Computed values

With HSE06 hybrid DFT, we obtain for the point defect V_Hf in monoclinic HfO2 (total magnetic moment 0 μB for q = -2 and 1 μB for q = -3, metastable configuration at q = -3) (remark: one charge is never the lowest (negative U); the carrier changes its orbital on the way; one vibration describes it poorly; from an extrapolated curve; such barriers missed their lab check, and real ones can be far lower) an electron capture barrier E_b (classical, CCD, initial charge state q = -2) of 0.14 eV and a Marcus activation energy for electron capture by the defect in charge state -2 of 0.00 eV.